Relaxed structures from a DFT study of Ga at the Σ5 (001) twist grain boundary in bcc Mo

They can include metastable forms and reference structures, such as a clean host or a free molecule. Learned potentials proposed many of the starting structures, and made any amorphous part.

A periodic cell (GaMo163), relaxed in r2SCAN with the first 32 atoms held:
164
Lattice="9.9636 0 0 0 9.9636 0 -1.9842 1.9842 26.1971" pbc="T T T"
Mo 8.542 0.077 0
Mo 5.398 1.915 0
Mo 3.56 5.059 0
Mo 0.416 6.897 0
Mo 2.547 2.244 0.391
Mo 6.412 4.729 0.389
Mo 7.529 7.226 0.391
Mo 1.431 9.711 0.389
Mo 3.637 0.346 1.726
Mo 0.344 1.646 1.73
Mo 8.619 5.328 1.726
Mo 5.326 6.629 1.73
Mo 7.367 2.426 1.924
Mo 4.48 3.487 1.946
Mo 1.596 4.55 1.923
Mo 2.384 7.408 1.924
Mo 9.462 8.469 1.946
Mo 6.578 9.532 1.923
Mo 4.986 2.981 24.251
Mo 1.066 5.079 24.274
Mo 3.925 5.868 24.273
Mo 0.004 7.963 24.251
Mo 6.049 10.062 24.274
Mo -1.057 10.85 24.273
Mo 1.845 2.138 24.471
Mo -1.837 3.827 24.467
Mo 6.827 7.12 24.471
Mo 3.145 8.81 24.467
Mo 6.228 4.914 25.808
Mo -1.239 6.03 25.807
Mo 1.246 9.896 25.808
Mo 3.743 11.012 25.807
Mo 8.49 0.494 3.418
Mo 5.458 1.495 3.415
Mo 2.484 2.452 3.4
Mo 9.465 3.486 3.412
Mo 6.48 4.52 3.395
Mo 3.506 5.476 3.418
Mo 0.475 6.479 3.414
Mo 7.466 7.435 3.403
Mo 4.481 8.467 3.408
Mo 1.499 9.501 3.399
Mo 3.488 0.486 4.946
Mo 0.495 1.503 4.946
Mo 8.472 5.467 4.945
Mo 5.477 6.485 4.944
Mo 7.47 2.487 4.984
Mo 4.485 3.485 4.997
Mo 1.5 4.48 4.993
Mo 2.488 7.47 4.988
Mo 9.468 8.466 5.003
Mo 6.482 9.462 4.993
Mo 2.492 2.486 6.548
Mo 6.476 4.485 6.537
Mo 4.487 8.466 6.542
Mo 1.493 9.465 6.549
Mo 5.479 1.492 6.554
Mo -0.492 3.482 6.551
Mo 3.49 5.474 6.563
Mo 0.497 6.474 6.555
Mo 7.474 7.471 6.557
Mo 8.474 10.453 6.558
Mo 0.499 1.494 8.105
Mo 7.473 2.483 8.108
Mo 4.484 3.472 8.144
Mo 1.497 4.487 8.15
Mo 8.465 5.474 8.105
Mo 5.482 6.47 8.093
Mo 2.498 7.468 8.116
Mo 6.482 9.465 8.15
Mo 3.484 10.456 8.109
Mo -0.486 8.455 8.159
Mo 5.478 1.486 9.685
Mo 2.494 2.514 9.691
Mo -0.469 3.475 9.688
Mo 6.469 4.474 9.666
Mo 3.492 5.431 9.714
Mo 0.499 6.463 9.691
Mo 7.489 7.506 9.704
Mo 4.514 8.466 9.677
Mo 1.478 9.46 9.693
Mo 8.465 10.415 9.704
Mo 5.491 6.474 11.138
Mo 0.519 1.506 11.177
Mo 7.575 2.544 11.17
Mo 8.37 5.396 11.172
Mo 2.623 7.525 11.189
Mo 3.385 10.39 11.19
Mo 4.635 3.334 11.334
Mo 1.374 4.647 11.364
Mo -0.326 8.307 11.383
Mo 6.312 9.618 11.38
Mo 2.436 2.756 12.709
Ga 3.6 5.284 12.665
Mo 7.425 7.721 12.706
Mo 8.525 10.215 12.706
Mo -0.461 3.11 13.062
Mo 6.398 4.9 13.066
Mo 4.599 7.951 13.143
Mo 1.393 9.908 13.144
Mo 6.715 2.065 13.48
Mo -0.752 5.921 13.476
Mo 1.767 7.033 13.483
Mo 4.239 10.903 13.482
Mo 4.829 3.142 14.837
Mo 1.123 4.851 14.846
Mo -0.13 8.108 14.83
Mo 6.125 9.807 14.812
Mo 1.928 1.889 15.002
Mo 7.963 3.99 15.032
Mo 6.925 6.882 15.026
Mo 2.99 8.967 15.019
Mo -0.942 11.064 15.022
Mo 4.03 6.065 15.071
Mo 6.932 1.991 16.486
Mo -0.005 3.014 16.504
Mo 2.984 3.983 16.506
Mo 5.976 4.968 16.51
Mo -0.958 5.983 16.494
Mo 1.964 6.968 16.505
Mo 4.969 7.983 16.506
Mo 7.965 8.966 16.504
Mo 0.998 9.946 16.508
Mo 4.023 10.964 16.489
Mo 4.974 2.996 18.043
Mo -0.01 7.975 18.041
Mo 5.992 9.967 18.04
Mo 1.994 1.989 18.085
Mo 7.971 3.986 18.096
Mo 1.005 4.981 18.056
Mo 3.986 5.983 18.097
Mo 6.972 6.97 18.093
Mo 2.99 8.967 18.092
Mo -0.995 10.964 18.079
Mo 6.972 1.992 19.634
Mo -0.002 2.989 19.646
Mo 2.99 3.982 19.644
Mo -0.995 5.979 19.647
Mo 1.992 6.978 19.642
Mo 4.985 7.974 19.647
Mo 7.974 8.966 19.641
Mo 3.986 10.96 19.645
Mo 5.983 4.977 19.656
Mo 1.001 9.962 19.652
Mo 1.986 1.992 21.248
Mo 4.984 2.988 21.194
Mo 0.999 4.985 21.205
Mo 3.988 5.973 21.214
Mo 6.968 6.974 21.25
Mo 0.002 7.97 21.195
Mo 5.98 9.967 21.202
Mo -0.995 10.954 21.206
Mo 7.985 3.98 21.252
Mo 3.001 8.963 21.251
Mo 6.974 2.008 22.776
Mo 0.002 2.984 22.786
Mo 2.995 3.958 22.783
Mo 6.019 4.982 22.801
Mo -1.031 5.968 22.796
Mo 1.993 6.989 22.78
Mo 4.986 7.967 22.787
Mo 7.977 8.941 22.782
Mo 1.037 9.964 22.798
Mo 3.952 10.949 22.796

A periodic cell (GaMo163), relaxed in r2SCAN with the first 32 atoms held:
164
Lattice="9.9636 0 0 0 9.9636 0 -1.9842 1.9842 26.1971" pbc="T T T"
Mo 8.542 0.077 0
Mo 5.398 1.915 0
Mo 3.56 5.059 0
Mo 0.416 6.897 0
Mo 2.547 2.244 0.391
Mo 6.412 4.729 0.389
Mo 7.529 7.226 0.391
Mo 1.431 9.711 0.389
Mo 3.637 0.346 1.726
Mo 0.344 1.646 1.73
Mo 8.619 5.328 1.726
Mo 5.326 6.629 1.73
Mo 7.367 2.426 1.924
Mo 4.48 3.487 1.946
Mo 1.596 4.55 1.923
Mo 2.384 7.408 1.924
Mo 9.462 8.469 1.946
Mo 6.578 9.532 1.923
Mo 4.986 2.981 24.251
Mo 1.066 5.079 24.274
Mo 3.925 5.868 24.273
Mo 0.004 7.963 24.251
Mo 6.049 10.062 24.274
Mo -1.057 10.85 24.273
Mo 1.845 2.138 24.471
Mo -1.837 3.827 24.467
Mo 6.827 7.12 24.471
Mo 3.145 8.81 24.467
Mo 6.228 4.914 25.808
Mo -1.239 6.03 25.807
Mo 1.246 9.896 25.808
Mo 3.743 11.012 25.807
Mo 8.487 0.495 3.422
Mo 5.455 1.498 3.414
Mo 2.482 2.454 3.4
Mo 9.462 3.487 3.409
Mo 6.477 4.523 3.398
Mo 3.505 5.478 3.419
Mo 0.474 6.481 3.416
Mo 7.463 7.437 3.4
Mo 4.48 8.47 3.414
Mo 1.498 9.504 3.395
Mo 3.485 0.489 4.948
Mo 0.492 1.506 4.944
Mo 8.468 5.472 4.944
Mo 5.474 6.488 4.947
Mo 7.465 2.493 4.985
Mo 4.481 3.487 5
Mo 1.497 4.484 4.989
Mo 2.484 7.474 4.986
Mo 9.462 8.47 5
Mo 6.477 9.466 4.995
Mo 9.463 3.486 6.542
Mo 6.468 4.49 6.546
Mo 7.467 7.475 6.55
Mo 1.489 9.47 6.538
Mo 5.474 1.496 6.554
Mo 2.488 2.491 6.556
Mo 3.486 5.479 6.556
Mo 0.49 6.478 6.555
Mo 4.483 8.471 6.554
Mo 8.468 10.456 6.565
Mo 0.49 1.5 8.094
Mo 7.473 2.494 8.112
Mo 1.493 4.496 8.142
Mo 8.465 5.486 8.102
Mo 5.473 6.475 8.107
Mo 2.491 7.476 8.116
Mo 3.477 10.463 8.108
Mo 4.48 3.479 8.151
Mo -0.504 8.466 8.152
Mo 6.464 9.475 8.158
Mo 5.48 1.506 9.69
Mo 2.486 2.535 9.711
Mo -0.491 3.493 9.672
Mo 6.448 4.493 9.684
Mo 3.483 5.453 9.695
Mo 0.499 6.482 9.686
Mo 7.475 7.514 9.7
Mo 4.501 8.472 9.699
Mo 1.464 9.466 9.673
Mo 8.453 10.424 9.708
Mo 0.488 1.493 11.14
Mo 7.571 2.568 11.17
Mo 8.366 5.42 11.173
Mo 5.459 6.461 11.18
Mo 2.592 7.539 11.187
Mo 3.356 10.406 11.189
Mo 1.347 4.632 11.336
Mo 4.605 3.318 11.36
Mo -0.335 8.312 11.376
Mo 6.308 9.623 11.384
Ga 2.38 2.68 12.666
Mo 3.543 5.208 12.712
Mo 7.417 7.714 12.704
Mo 8.521 10.208 12.71
Mo -0.418 3.07 13.063
Mo 6.446 4.853 13.063
Mo 4.58 8.031 13.135
Mo 1.388 9.975 13.143
Mo 6.736 2.046 13.475
Mo -0.729 5.902 13.482
Mo 1.744 7.027 13.479
Mo 4.215 10.9 13.488
Mo 4.863 3.114 14.85
Mo 1.157 4.822 14.833
Mo -0.14 8.12 14.818
Mo 6.117 9.818 14.826
Mo 7.986 3.975 15.034
Mo 4.058 6.076 15
Mo 6.927 6.863 15.021
Mo 2.996 8.963 15.022
Mo -0.939 11.045 15.027
Mo 1.954 1.9 15.072
Mo 6.942 1.98 16.491
Mo 0.009 2.996 16.505
Mo 3.002 3.98 16.506
Mo 5.991 4.951 16.509
Mo -0.947 5.972 16.49
Mo 1.962 6.962 16.485
Mo 4.987 7.982 16.502
Mo 7.984 8.96 16.504
Mo 1.017 9.943 16.511
Mo 4.022 10.959 16.51
Mo 1.011 4.968 18.046
Mo -0.007 7.961 18.037
Mo 5.995 9.953 18.044
Mo 2.001 1.976 18.105
Mo 4.979 2.983 18.053
Mo 7.979 3.974 18.097
Mo 3.994 5.971 18.077
Mo 6.982 6.96 18.087
Mo 2.996 8.957 18.092
Mo -0.985 10.954 18.086
Mo 6.978 1.984 19.639
Mo 2.997 3.973 19.644
Mo -0.989 5.971 19.643
Mo 1.998 6.967 19.636
Mo 4.989 7.963 19.646
Mo 7.977 8.954 19.641
Mo 0.006 2.982 19.65
Mo 5.991 4.971 19.652
Mo 1.004 9.949 19.653
Mo 3.991 10.949 19.652
Mo 4.988 2.981 21.197
Mo 1.003 4.978 21.202
Mo 3.991 5.966 21.208
Mo 6.972 6.967 21.247
Mo 0.007 7.963 21.194
Mo 5.984 9.959 21.203
Mo -0.991 10.947 21.21
Mo 1.989 1.984 21.254
Mo 7.988 3.973 21.252
Mo 3.007 8.954 21.251
Mo 6.977 2.005 22.779
Mo 0.006 2.982 22.789
Mo 2.998 3.958 22.784
Mo 6.022 4.98 22.799
Mo -1.028 5.966 22.794
Mo 1.996 6.987 22.778
Mo 4.987 7.963 22.785
Mo 7.98 8.939 22.782
Mo 1.04 9.96 22.799
Mo 3.954 10.947 22.798

A periodic cell (GaMo163), relaxed in r2SCAN with the first 32 atoms held:
164
Lattice="9.9636 0 0 0 9.9636 0 -1.9842 1.9842 26.1971" pbc="T T T"
Mo 8.542 0.077 0
Mo 5.398 1.915 0
Mo 3.56 5.059 0
Mo 0.416 6.897 0
Mo 2.547 2.244 0.391
Mo 6.412 4.729 0.389
Mo 7.529 7.226 0.391
Mo 1.431 9.711 0.389
Mo 3.637 0.346 1.726
Mo 0.344 1.646 1.73
Mo 8.619 5.328 1.726
Mo 5.326 6.629 1.73
Mo 7.367 2.426 1.924
Mo 4.48 3.487 1.946
Mo 1.596 4.55 1.923
Mo 2.384 7.408 1.924
Mo 9.462 8.469 1.946
Mo 6.578 9.532 1.923
Mo 4.986 2.981 24.251
Mo 1.066 5.079 24.274
Mo 3.925 5.868 24.273
Mo 0.004 7.963 24.251
Mo 6.049 10.062 24.274
Mo -1.057 10.85 24.273
Mo 1.845 2.138 24.471
Mo -1.837 3.827 24.467
Mo 6.827 7.12 24.471
Mo 3.145 8.81 24.467
Mo 6.228 4.914 25.808
Mo -1.239 6.03 25.807
Mo 1.246 9.896 25.808
Mo 3.743 11.012 25.807
Mo 8.488 0.492 3.418
Mo 5.458 1.493 3.41
Mo 2.485 2.449 3.4
Mo 9.464 3.484 3.407
Mo 6.479 4.518 3.395
Mo 3.507 5.475 3.414
Mo 0.476 6.475 3.409
Mo 7.466 7.431 3.4
Mo 4.482 8.466 3.409
Mo 1.498 9.5 3.393
Mo 3.485 0.484 4.947
Mo 0.493 1.498 4.949
Mo 8.471 5.465 4.95
Mo 5.477 6.481 4.944
Mo 7.468 2.482 4.986
Mo 4.486 3.482 5.004
Mo 1.499 4.475 4.99
Mo 2.487 7.466 4.998
Mo 9.465 8.463 5.002
Mo 6.477 9.459 4.998
Mo 5.477 1.479 6.548
Mo 9.466 3.484 6.543
Mo 6.469 4.478 6.538
Mo 3.489 5.465 6.547
Mo 0.495 6.469 6.536
Mo 4.488 8.457 6.543
Mo 1.494 9.461 6.533
Mo 2.49 2.482 6.555
Mo 7.474 7.468 6.556
Mo 8.476 10.45 6.562
Mo 0.492 1.485 8.093
Mo 7.478 2.481 8.108
Mo 1.487 4.467 8.143
Mo 8.46 5.474 8.101
Mo 5.487 6.465 8.086
Mo 2.501 7.453 8.141
Mo 3.48 10.452 8.101
Mo 4.489 3.459 8.153
Mo -0.5 8.453 8.159
Mo 6.479 9.467 8.153
Mo 0.481 6.458 9.627
Mo 1.47 9.44 9.649
Mo 5.463 1.479 9.674
Mo 2.499 2.508 9.722
Mo -0.479 3.472 9.681
Mo 6.461 4.478 9.674
Mo 3.488 5.389 9.676
Mo 7.488 7.514 9.73
Mo 4.51 8.465 9.661
Mo 8.447 10.396 9.731
Mo 0.492 1.497 11.141
Mo 5.452 6.465 11.131
Ga 2.605 7.469 11.142
Mo 7.569 2.555 11.166
Mo 8.35 5.408 11.183
Mo 3.337 10.349 11.185
Mo 4.679 3.298 11.402
Mo 1.291 4.707 11.391
Mo 6.236 9.637 11.397
Mo -0.149 8.245 11.465
Mo 3.523 5.265 12.649
Mo 7.47 7.747 12.641
Mo 2.431 2.789 12.671
Mo 8.503 10.185 12.656
Mo -0.382 3.01 13.112
Mo 6.359 4.99 13.137
Mo 4.776 7.914 13.248
Mo 1.235 10.082 13.288
Mo 6.744 2.062 13.475
Mo -0.762 5.921 13.485
Mo 1.795 7.075 13.534
Mo 4.183 10.927 13.463
Mo 4.841 3.143 14.812
Mo 1.142 4.873 14.815
Mo -0.111 8.105 14.83
Mo 6.095 9.841 14.812
Mo 1.941 1.936 15.029
Mo 7.974 3.99 15.021
Mo 4.058 6.065 15.028
Mo 6.95 6.902 15.018
Mo 2.99 8.983 14.974
Mo -0.957 11.049 15.023
Mo 6.939 2 16.493
Mo -0.008 3.013 16.509
Mo 2.992 4 16.505
Mo 5.994 4.975 16.509
Mo -0.957 5.986 16.505
Mo 1.968 6.986 16.505
Mo 4.978 7.996 16.51
Mo 7.971 8.976 16.496
Mo 1.004 9.958 16.523
Mo 4.021 10.965 16.492
Mo 4.974 2.995 18.038
Mo 1.007 4.987 18.046
Mo -0.008 7.981 18.045
Mo 5.991 9.968 18.043
Mo 1.997 1.994 18.094
Mo 7.971 3.987 18.094
Mo 3.99 5.988 18.086
Mo 6.978 6.975 18.09
Mo 2.993 8.973 18.081
Mo -0.992 10.968 18.083
Mo 6.972 1.996 19.639
Mo 0.002 2.994 19.649
Mo 2.992 3.986 19.645
Mo -0.992 5.982 19.65
Mo 1.994 6.981 19.641
Mo 7.974 8.967 19.641
Mo 3.988 10.963 19.645
Mo 5.986 4.982 19.653
Mo 4.985 7.976 19.65
Mo 1.003 9.964 19.659
Mo 1.988 1.993 21.25
Mo 4.986 2.989 21.193
Mo 1.001 4.986 21.202
Mo 3.989 5.975 21.209
Mo 6.969 6.975 21.248
Mo 0.003 7.971 21.196
Mo 3.004 8.964 21.249
Mo 5.982 9.968 21.201
Mo -0.993 10.956 21.207
Mo 7.985 3.982 21.251
Mo 6.976 2.009 22.78
Mo 0.005 2.987 22.788
Mo 2.997 3.96 22.785
Mo 6.02 4.983 22.8
Mo -1.03 5.97 22.798
Mo 1.994 6.991 22.779
Mo 4.986 7.969 22.788
Mo 7.979 8.943 22.783
Mo 1.04 9.965 22.802
Mo 3.952 10.951 22.797

A periodic cell (GaMo163), relaxed in r2SCAN with the first 32 atoms held:
164
Lattice="9.9636 0 0 0 9.9636 0 -1.9842 1.9842 26.1971" pbc="T T T"
Mo 8.542 0.077 0
Mo 5.398 1.915 0
Mo 3.56 5.059 0
Mo 0.416 6.897 0
Mo 2.547 2.244 0.391
Mo 6.412 4.729 0.389
Mo 7.529 7.226 0.391
Mo 1.431 9.711 0.389
Mo 3.637 0.346 1.726
Mo 0.344 1.646 1.73
Mo 8.619 5.328 1.726
Mo 5.326 6.629 1.73
Mo 7.367 2.426 1.924
Mo 4.48 3.487 1.946
Mo 1.596 4.55 1.923
Mo 2.384 7.408 1.924
Mo 9.462 8.469 1.946
Mo 6.578 9.532 1.923
Mo 4.986 2.981 24.251
Mo 1.066 5.079 24.274
Mo 3.925 5.868 24.273
Mo 0.004 7.963 24.251
Mo 6.049 10.062 24.274
Mo -1.057 10.85 24.273
Mo 1.845 2.138 24.471
Mo -1.837 3.827 24.467
Mo 6.827 7.12 24.471
Mo 3.145 8.81 24.467
Mo 6.228 4.914 25.808
Mo -1.239 6.03 25.807
Mo 1.246 9.896 25.808
Mo 3.743 11.012 25.807
Mo 8.487 0.497 3.42
Mo 5.456 1.499 3.409
Mo 2.483 2.455 3.395
Mo 9.465 3.49 3.407
Mo 6.48 4.524 3.395
Mo 3.506 5.48 3.419
Mo 0.474 6.483 3.41
Mo 7.465 7.437 3.4
Mo 4.482 8.472 3.407
Mo 1.498 9.506 3.396
Mo 0.494 1.509 4.944
Mo 8.469 5.474 4.946
Mo 5.477 6.491 4.949
Mo 3.486 0.494 4.958
Mo 7.467 2.493 4.99
Mo 4.483 3.491 4.997
Mo 1.497 4.487 4.998
Mo 2.489 7.477 4.987
Mo 9.469 8.471 5.007
Mo 6.48 9.467 4.996
Mo 5.474 1.5 6.536
Mo 2.49 2.5 6.538
Mo -0.492 3.494 6.543
Mo 6.475 4.487 6.538
Mo 0.495 6.49 6.548
Mo 4.481 8.474 6.538
Mo 1.488 9.479 6.539
Mo 8.469 0.497 6.565
Mo 3.49 5.483 6.562
Mo 7.467 7.478 6.554
Mo 0.486 1.503 8.086
Mo 7.479 2.493 8.108
Mo 4.49 3.499 8.145
Mo 8.461 5.486 8.101
Mo 5.481 6.485 8.093
Mo 2.496 7.479 8.107
Mo 3.476 10.478 8.136
Mo 1.489 4.506 8.152
Mo -0.5 8.462 8.157
Mo 6.479 9.476 8.158
Mo 5.496 1.513 9.629
Mo 2.489 2.577 9.672
Mo -0.482 3.489 9.68
Mo 6.459 4.495 9.675
Mo 3.479 5.458 9.723
Mo 0.514 6.49 9.675
Mo 7.494 7.534 9.727
Mo 4.509 8.491 9.658
Mo 1.468 9.466 9.656
Mo 8.452 10.415 9.734
Mo 0.527 1.502 11.132
Mo 5.488 6.469 11.141
Ga 3.373 10.462 11.142
Mo 7.589 2.557 11.18
Mo 8.371 5.41 11.17
Mo 2.636 7.574 11.179
Mo 4.682 3.266 11.385
Mo 1.301 4.668 11.404
Mo -0.257 8.294 11.398
Mo 6.131 9.683 11.467
Mo 2.456 2.702 12.65
Mo 8.473 10.185 12.644
Mo 3.547 5.18 12.677
Mo 7.44 7.746 12.657
Mo -0.38 2.982 13.129
Mo 6.37 4.956 13.109
Mo 4.742 7.855 13.276
Mo 1.206 10.017 13.254
Mo 6.746 2.049 13.485
Mo -0.757 5.909 13.478
Mo 1.802 7.007 13.463
Mo 4.19 10.861 13.536
Mo 4.842 3.093 14.818
Mo 1.146 4.821 14.808
Mo -0.11 8.089 14.817
Mo 6.095 9.825 14.828
Mo 1.925 1.901 15.028
Mo 7.975 3.979 15.022
Mo 4.047 6.033 15.027
Mo 6.942 6.879 15.023
Mo 2.996 8.95 14.975
Mo -0.965 11.026 15.018
Mo 6.942 1.981 16.501
Mo -0.011 2.991 16.504
Mo 2.992 3.966 16.505
Mo 5.993 4.953 16.514
Mo -0.954 5.967 16.497
Mo 1.963 6.965 16.488
Mo 4.98 7.973 16.517
Mo 7.976 8.953 16.496
Mo 1.005 9.935 16.515
Mo 4.017 10.944 16.51
Mo 4.976 2.979 18.042
Mo 1.01 4.971 18.04
Mo -0.008 7.962 18.041
Mo 5.991 9.949 18.049
Mo 1.997 1.974 18.095
Mo 7.977 3.974 18.094
Mo 3.99 5.968 18.085
Mo 6.979 6.958 18.09
Mo 2.991 8.952 18.082
Mo -0.991 10.951 18.082
Mo 6.974 1.983 19.641
Mo 0.003 2.979 19.648
Mo 2.993 3.97 19.645
Mo -0.99 5.969 19.648
Mo 1.995 6.965 19.636
Mo 7.975 8.953 19.641
Mo 3.989 10.947 19.65
Mo 5.986 4.968 19.656
Mo 4.985 7.961 19.653
Mo 1.004 9.949 19.657
Mo 1.987 1.983 21.249
Mo 4.986 2.98 21.195
Mo 1.001 4.977 21.2
Mo 3.988 5.964 21.209
Mo 6.97 6.965 21.247
Mo 0.003 7.962 21.194
Mo 3.004 8.954 21.249
Mo 5.983 9.959 21.203
Mo -0.993 10.947 21.209
Mo 7.986 3.973 21.25
Mo 6.976 2.005 22.78
Mo 0.005 2.98 22.788
Mo 2.997 3.955 22.785
Mo 6.021 4.978 22.801
Mo -1.028 5.965 22.798
Mo 1.994 6.986 22.779
Mo 4.985 7.962 22.789
Mo 7.978 8.937 22.784
Mo 1.039 9.959 22.8
Mo 3.952 10.946 22.797

A periodic cell (GaMo163), relaxed in r2SCAN with the first 32 atoms held:
164
Lattice="9.9636 0 0 0 9.9636 0 -1.9842 1.9842 26.1971" pbc="T T T"
Mo 8.542 0.077 0
Mo 5.398 1.915 0
Mo 3.56 5.059 0
Mo 0.416 6.897 0
Mo 2.547 2.244 0.391
Mo 6.412 4.729 0.389
Mo 7.529 7.226 0.391
Mo 1.431 9.711 0.389
Mo 3.637 0.346 1.726
Mo 0.344 1.646 1.73
Mo 8.619 5.328 1.726
Mo 5.326 6.629 1.73
Mo 7.367 2.426 1.924
Mo 4.48 3.487 1.946
Mo 1.596 4.55 1.923
Mo 2.384 7.408 1.924
Mo 9.462 8.469 1.946
Mo 6.578 9.532 1.923
Mo 4.986 2.981 24.251
Mo 1.066 5.079 24.274
Mo 3.925 5.868 24.273
Mo 0.004 7.963 24.251
Mo 6.049 10.062 24.274
Mo -1.057 10.85 24.273
Mo 1.845 2.138 24.471
Mo -1.837 3.827 24.467
Mo 6.827 7.12 24.471
Mo 3.145 8.81 24.467
Mo 6.228 4.914 25.808
Mo -1.239 6.03 25.807
Mo 1.246 9.896 25.808
Mo 3.743 11.012 25.807
Mo 8.488 0.495 3.42
Mo 5.456 1.496 3.412
Mo 2.482 2.452 3.401
Mo 9.464 3.486 3.411
Mo 6.481 4.522 3.395
Mo 3.506 5.474 3.416
Mo 0.475 6.479 3.411
Mo 7.465 7.437 3.397
Mo 4.48 8.468 3.408
Mo 1.496 9.504 3.398
Mo 3.485 0.489 4.95
Mo 5.475 6.486 4.944
Mo 0.493 1.503 4.97
Mo 7.47 2.488 4.99
Mo 4.481 3.485 5.009
Mo 1.497 4.481 4.998
Mo 8.467 5.468 4.952
Mo 2.486 7.474 4.992
Mo 9.464 8.468 5.004
Mo 6.481 9.464 5.002
Mo -0.492 3.483 6.544
Mo 6.478 4.485 6.541
Mo 0.493 6.476 6.539
Mo 4.479 8.468 6.547
Mo 1.487 9.471 6.539
Mo 5.476 1.494 6.552
Mo 2.489 2.488 6.556
Mo 3.493 5.467 6.56
Mo 7.466 7.479 6.553
Mo 8.472 10.458 6.564
Mo 7.477 2.49 8.114
Mo 8.456 5.479 8.101
Mo 5.477 6.476 8.095
Mo 2.501 7.471 8.108
Mo 3.478 10.46 8.107
Mo 0.495 1.494 8.17
Mo 4.493 3.479 8.16
Mo 1.496 4.5 8.16
Mo -0.501 8.448 8.163
Mo 6.466 9.468 8.159
Mo 0.497 6.474 9.633
Mo 5.479 1.493 9.668
Mo 2.53 2.548 9.706
Mo -0.48 3.512 9.656
Mo 6.458 4.476 9.683
Mo 3.477 5.433 9.721
Mo 7.481 7.514 9.717
Mo 4.5 8.474 9.69
Mo 1.475 9.437 9.651
Mo 8.426 10.399 9.712
Ga 0.5 1.492 11.114
Mo 5.48 6.474 11.141
Mo 7.639 2.547 11.172
Mo 8.356 5.399 11.19
Mo 2.599 7.546 11.185
Mo 3.319 10.401 11.174
Mo 4.728 3.284 11.408
Mo 1.244 4.753 11.429
Mo -0.248 8.191 11.431
Mo 6.232 9.665 11.41
Mo 2.395 2.764 12.6
Mo 8.565 10.185 12.6
Mo 3.55 5.184 12.671
Mo 7.409 7.766 12.67
Mo -0.284 2.987 13.233
Mo 6.324 4.992 13.168
Mo 4.641 7.956 13.165
Mo 1.277 9.967 13.241
Mo 6.774 2.041 13.458
Mo -0.789 5.941 13.483
Mo 1.792 7.01 13.482
Mo 4.191 10.91 13.46
Mo 4.856 3.104 14.815
Mo 1.122 4.839 14.812
Mo -0.119 8.105 14.817
Mo 6.109 9.842 14.81
Mo 1.947 1.91 15
Mo 7.971 3.978 14.994
Mo 4.04 6.055 15.021
Mo 6.927 6.89 15.021
Mo 2.995 8.972 14.993
Mo -0.947 11.035 14.999
Mo 6.946 1.984 16.486
Mo -0.007 3 16.503
Mo 2.991 3.979 16.494
Mo 5.985 4.958 16.505
Mo -0.961 5.973 16.5
Mo 1.964 6.973 16.494
Mo 4.981 7.988 16.499
Mo 7.975 8.965 16.494
Mo 1.009 9.946 16.508
Mo 4.021 10.961 16.49
Mo 4.976 2.986 18.037
Mo 1.009 4.976 18.039
Mo -0.008 7.971 18.037
Mo 5.989 9.959 18.04
Mo 1.996 1.983 18.081
Mo 7.974 3.98 18.083
Mo 3.993 5.973 18.078
Mo 6.976 6.969 18.085
Mo 2.992 8.961 18.082
Mo -0.991 10.958 18.073
Mo 6.975 1.988 19.635
Mo 0.002 2.984 19.645
Mo 2.993 3.977 19.639
Mo -0.992 5.972 19.645
Mo 1.993 6.972 19.636
Mo 4.984 7.968 19.645
Mo 7.974 8.958 19.639
Mo 3.99 10.956 19.643
Mo 5.986 4.974 19.651
Mo 1.004 9.957 19.651
Mo 1.988 1.987 21.245
Mo 4.986 2.984 21.191
Mo 7.985 3.977 21.247
Mo 1 4.981 21.198
Mo 3.988 5.968 21.204
Mo 6.97 6.971 21.245
Mo 0.004 7.966 21.191
Mo 3.004 8.958 21.247
Mo 5.982 9.963 21.198
Mo -0.993 10.951 21.204
Mo 6.976 2.007 22.778
Mo 0.004 2.982 22.785
Mo 2.997 3.957 22.783
Mo 6.021 4.98 22.799
Mo -1.029 5.966 22.796
Mo 1.994 6.987 22.778
Mo 4.986 7.965 22.786
Mo 7.979 8.94 22.782
Mo 1.039 9.962 22.799
Mo 3.953 10.948 22.796
